Within r2SCAN+rVV10, ZrNiSi2 in Pmma, No. 51 (on the lattice of ZrTiSi2) is found to have a calculated energy band gap of 0.00 eV. Within DFT-LDA, Sc3CuO6 in P-1, No. 2 (+3% biaxial strain in the (010) plane, other dimensions held) is found to have a calculated energy band gap of 0.51 eV. CdZnSeTe in P3m1 was studied in B3LYP, where its calculated energy band gap equals 1.24 eV. Within HSE12, ordered GaAs0.25Sb0.75 in Pmm2, No. 25 is found to have a calculated energy band gap of 0.86 eV. Experiment gives GaAs0.25Sb0.75 (alloy, F-43m) a band gap of 0.68 eV (polycrystal, 300 K, optical).